Calculated properties

| crystal | space group | system | method | remark | highest Γ-point phonon frequency [cm^-1] |
|---|---|---|---|---|---|
| Co1 Ni5 Pt2 | Cmmm | - | PET-OMat-S (machine-learned potential) | without LO-TO splitting | 268 |
| Cd3 Se1 Te2 | I-4m2 | at the lattice parameters of Hg3SeTe2 | DFT (PBEsol) | without LO-TO splitting | 164 |
| Al5 Ni1 Ta1 Ti1 | P2 | - | PET-OMat-S (machine-learned potential) | without LO-TO splitting | 383 |
| Ag5 Ta1 | C2/m | - | PET-OMat-S (machine-learned potential) | without LO-TO splitting | 164 |
| Hg5 Se3 Te3 Zn1 | P3m1 | - | PET-MAD-S 1.6 (machine-learned potential) | without LO-TO splitting | 210 |
| N3 Ta1 W2 | R32 | - | DFT (PBEsol) | without LO-TO splitting | 560 |
| In1 Ni7 O12 | Im-3 | - | CHGNet 0.3.0 (machine-learned potential) | without LO-TO splitting | 492 |
| NbGe2O6 | P-31m | - | MACE-MPA-0 (machine-learned potential) | without LO-TO splitting | 576 |